DFT results

r²SCAN+rVV10 run on PbTiI6 [C2/c] finished: calculated smallest direct gap = 0.96 eV
DFT-r2SCAN run on Ba₂La₃AsSe₂S₂ [I4/mmm] finished: calculated band gap Eg = 0.00 eV
r²SCAN+rVV10 run on PaO(BO3) [Pmma], (101) surface finished: surface formation energy = 0.94 J/m²
DFT-r2SCAN run on CrTi₂O₅ [Cmcm] finished: largest atomic magnetic moment = 2.45 μB, magnetic polarization J = 0.51 T, lowest energy among non-FM spin configurations, referenced to FM = 15 meV per magnetic atom